First-principles data

We ran r2SCAN on triclinic Nb$_{3}$Lu$_{6}$C$_{8}$ (P1, triclinic) and found that its bulk modulus is 146 GPa.